formula  space group  case  method  remark  result
NbRb2CsSe3Te  Cm  +2% uniaxial strain parallel to [010]  PBEsol  -  mean atomic volume 38.2 Å³ per atom
Sr6GeO8  Fm-3m  -  r²SCAN  -  mean atomic volume 16.9 Å³ per atom
Zr3HfO8  Pm  -  r2SCAN+D3(BJ)  -  harmonic average of the effective mass of holes over crystal directions 1.176 m_e
RbScO2  P63/mmc  +2% uniaxial strain along [1-100]  r²SCAN  -  calculated bandgap energy 3.95 eV
Pt2AuCu  P4/mmm  -  EAM (force field)  without LO-TO splitting  highest phonon wavenumber at q = 0 (without LO–TO splitting) 188 cm^-1
GaRbBr2Cl  P-1  -  r2SCAN+D3(BJ)-ATM  -  average high-frequency dielectric constant 2.761; n_avg (long-wavelength limit, mean over directions) 1.661
Sn3PbCl4I4  P1  -  r2SCAN+rVV10  -  effective mass of electrons 0.45 m_e
Pb3SnSe3Te  R3m  -  DD-RSH-CAM  -  calculated bandgap energy 1.36 eV
Al3Y2GaN6  P-6m2  -  MACE-MPA-0 (machine-learned potential)  -  lowest zone-center optical phonon frequency (negative if imaginary) -296.2 cm^-1
Ba2Au3Pb  Pmm2  -  PET-MAD-S 1.6 (machine-learned potential)  -  shear modulus (VRH average) 16.08 GPa; VRH Young's modulus 42.58 GPa; Voigt-Reuss-Hill Poisson ratio ν_VRH 0.324; polycrystalline longitudinal sound velocity 2.510 km s⁻¹; polycrystalline transverse sound velocity 1.282 km s⁻¹; θD^el 137.1 K
SrMg2H6  P-31m  -1.5% biaxial strain in the (11-20) plane  optPBE-vdW  without LO-TO splitting  highest phonon wavenumber at q = 0 (without LO–TO splitting) 1356 cm^-1
MnCo4Fe  P6/mmm  +2.4% uniaxial strain parallel to [0001]  PBEsol  doubtful  length of lattice vector a 3.893 Å; c-axis length 4.958 Å; mass per unit volume 8.841 g/cm^3; mean nearest-neighbour distance 2.325 Å; shortest Mn nearest-neighbour distance 2.479 Å; d_max from Mn to its first coordination shell 2.582 Å
PtPdH6  R-3  -  LDA  -  near-Fermi-level density of states (DOS, window half-width ≈ 0.2 eV) 0.128 states/eV per atom
RuNi2Mo  P4/mmm  -  r²SCAN  doubtful  ρ(300 K) 25.7 uOhm cm
SnCr3Ge2  P6/mmm  -  HSE12s  -  lowest zone-center optical phonon frequency (negative if imaginary) 97.00 cm^-1
Cd7Se4Te3  R3m  -  HISS  -  calculated bandgap energy 0.00 eV